DFT results

Crystal	Space group	Case	Functional	Result
SrAl2HfO6	Imm2	(001) in-plane biaxial strain of +1.6%	MACE-MPA-0 (machine-learned potential)	strain energy 5.027 meV atom⁻¹; direction-averaged in-plane stress σ_ip (positive for tension) 4.610 GPa
ordered Mg0.5Zn0.5O	Pmn2_1	uniaxial [010] strain of +3%	PBE+D3(BJ)	strain energy 1.872 meV atom⁻¹; uniaxial normal stress (compression negative) 1.831 GPa
KBiHf2O6	Pmm2	uniaxial [010] strain of -3%	SCAN	strain energy 8.804 meV atom⁻¹; uniaxial normal stress (compression negative) -6.547 GPa
VMnNi6	Pmm2	+1.5% shear strain between [010] and [100]	SevenNet-0 (machine-learned potential)	strain energy 0.478 meV atom⁻¹; shear stress σ_s 0.918 GPa